r2SCAN meta-GGA predicts that orthorhombic Mg14ZrCu (Amm2) has an imaginary part of the interband dielectric function at 3 eV of 6.7 and an imaginary part of the interband dielectric function at 5 eV of 1.5.
r²SCAN+rVV10 gives monoclinic C14H12CuN6NiO2 (C2/c) a stiffness coefficient c11 of 36.3 GPa, a stiffness coefficient c12 of 36.1 GPa, a stiffness coefficient c13 of 28.9 GPa, a stiffness coefficient c22 of 80.9 GPa, a stiffness coefficient c23 of 38.7 GPa and a stiffness coefficient c33 of 39.7 GPa.
r2SCAN meta-GGA predicts that tetragonal Ca2RhIn8 (P4/mmm) has a density of electronic states at ε_F of 0.37 per eV per atom.
r2SCAN meta-GGA predicts that LiPtF6 (P-31c) has a ΔE_f of -1.9 eV/atom.
r²SCAN+rVV10 gives monoclinic Ce3OsI3 (P21/m) an iodine 5p occupation number per atom of 5.2 and an occupied I 5p band centre relative to the VBM of -4.36 eV.
r2SCAN meta-GGA predicts that tetragonal BaCa2Mg (P4mm) has a Ba 5d projected DOS at the Fermi level (states/eV per Ba atom) of 1.19 and a Ca 3d projected DOS at the Fermi level (states/eV per Ca atom) of 0.66.
r2SCAN meta-GGA predicts that tetragonal ScRuZn2 (I4/mmm) has a ρ × λ (worst axis) of 15.6 ×10⁻¹⁶ Ω m².
r2SCAN meta-GGA predicts that sudburyite (palladium antimonide) has a palladium 4d occupation number per atom of 9.3, a centroid of the occupied Pd 4d PDOS (E_F = 0) of -3.63 eV, an antimony 5s occupation number per atom of 1.7, a centroid of the occupied Sb 5s PDOS (E_F = 0) of -9.66 eV, an antimony 5p occupation number per atom of 3.2 and a centroid of the occupied Sb 5p PDOS (E_F = 0) of -3.65 eV.